Simulation summary

- diamond cubic silicon (Fd-3m), Ag_Si, charge +1, spin 1, about Cs symmetry, nucleus: Si with 3 Si at 2.33 to 2.35 Å and 1 Ag at 2.49 Å, with the most spin: HSE06 (remark: the ground state is unsure; the isotropic part lacks core polarization) ²⁹Si isotropic hyperfine coupling constant -50.7 MHz, b(²⁹Si) (A∥ = a + 2b) -19.7 MHz
- 4H-silicon carbide, F_C–Ga_Si pair, 4H polytype, charge +1, spin 1/2, on the hexagonal site of Si and the quasi-cubic site of C, about C1 symmetry, nucleus: Si with 3 C at 1.85 to 1.86 Å, with the most spin: HSE06 (remark: this charge is never the stable one; the isotropic part lacks core polarization) ²⁹Si isotropic hyperfine coupling constant -253 MHz, b(²⁹Si) (A∥ = a + 2b) -55.6 MHz
- zirconium silicate (I41/amd), P_Si–V_Si pair, charge 0, spin 1/2, about Cs symmetry, nucleus: Si with 4 O at 1.62 to 1.64 Å, 3.38 Å from the atom with the most spin: DD-PBE0 on HSE06 geometries (remark: the isotropic part lacks core polarization) ²⁹Si isotropic hyperfine coupling constant 0.24 MHz, b(²⁹Si) (A∥ = a + 2b) -0.38 MHz
- beta-Si3N4 (P63/m), interstitial Ir, charge 0, spin 1/2, about C1 symmetry, nucleus: Si with 4 N at 1.74 to 1.82 Å and 1 Ir at 2.34 Å, 2.34 Å from the atom with the most spin: HSE06 (remark: the isotropic part lacks core polarization) ²⁹Si isotropic hyperfine coupling constant 12.1 MHz, b(²⁹Si) (A∥ = a + 2b) -0.59 MHz